Calculated properties

Within r2SCAN, the P_i defect in AlMo3 (space group Pm-3n) (phosphorus in its most stable position, adjacent to 3 Mo and 2 Al, with off-site displacement of host Mo) is found to have a closest P-Mo contact of 2.13 Å, a closest P-Al contact of 2.36 Å and a P–vacancy distance (vacancy on the nearest ideal Mo site) of 1.30 Å. The substitutional Ti-P pair (both on Mo sites) in Mo (space group Im-3m) (108 sites, pair separation 2.73 Å, site-to-site distance 2.73 Å, zero shared host neighbours) was studied in r2SCAN, where its closest P-Mo contact equals 2.72 Å and its displacement of P from the ideal lattice site equals 0.00 Å.